Computed values

Hf1 P2 S6 (Fdd2) by r2SCAN → hole mass (harmonic mean over directions) 1.622 m_e
O6 Pb1 Sn2 Sr1 (I-42m) by PBEsol → hole mass (harmonic mean over directions) 1.367 m_e
Hf1 O8 Ti1 Zr2 (P2) by r2SCAN (remark: doubtful) → hole mass (harmonic mean over directions) 3.003 m_e
AlN, sheet by PBEsol → hole mass (harmonic mean over directions) 1.463 m_e
O6 Pb1 Sr1 Ti2 (P4/mmm) by PBE (remark: doubtful) → hole mass (harmonic mean over directions) 1.465 m_e
Ca1 F2 O2 Ti1 (R3m) by PBEsol (remark: doubtful) → hole mass (harmonic mean over directions) 2.695 m_e
Ge1 O8 Pb7 (Cm), constrained to the Sn7GeO8 lattice by LDA → hole mass (harmonic mean over directions) 2.716 m_e
Al2 Ga1 Sb3 (Imm2) by r2SCAN → hole mass (harmonic mean over directions) 0.157 m_e